{"formula": "cubic RuV15", "sg": "Pm-3m", "case": "neutral B interstitial defect (B_i), 32-atom supercell, Ru-rich conditions", "xc": "PBEsol", "E_form [eV]": 0.64}
{"formula": "monoclinic Ca2Pd3Sb2", "sg": "C2/m", "case": "neutral Sb vacancy defect (VSb), 28-atom cell, μi = μi(pure element)", "xc": "r²SCAN", "E_form [eV]": 2.22}
{"formula": "trigonal CaIrSn", "sg": "P31m", "case": "neutral Ir vacancy defect (VIr) (next to 3 Ca and 6 Sn), 27-atom cell, μi = μi(pure element)", "xc": "PET-OMat-S (machine-learned potential)", "E_form [eV]": 1.36}
{"formula": "orthorhombic Bi2In5Te", "sg": "Fmm2", "case": "neutral In vacancy defect (VIn) (next to 4 In and 1 Te), 32-atom cell, μi = μi(pure element)", "xc": "r²SCAN+SOC", "remark": "doubtful: it includes the strain energy of another functional's geometry", "E_form [eV]": 0.31}
{"formula": "Hf3ZrRu4", "sg": "Pmmm", "case": "neutral Ru vacancy (next to 8 Hf), 32-atom cell, from the pure elements", "xc": "r²SCAN", "E_form [eV]": 2.55}
{"formula": "Pb2FeNbO6", "sg": "Amm2", "case": "neutral O interstitial, 30-atom cell, from the pure elements", "xc": "HSE06", "remark": "not the ground state; doubtful: it includes the strain energy of another functional's geometry", "E_form [eV]": 3.91}
{"formula": "tetragonal CMgScY2", "sg": "P4/mmm", "case": "neutral Mg antisite on the Sc site (MgSc), 40-atom cell, μi = μi(pure element)", "xc": "WC", "remark": "doubtful: it includes the strain energy of another functional's geometry", "E_form [eV]": 0.86}
{"formula": "tetragonal Ir3MgNb2", "sg": "P4/mmm", "case": "neutral Ir antisite on the Mg site (IrMg), 24-atom cell, μi = μi(pure element)", "xc": "r²SCAN", "E_form [eV]": 2.29}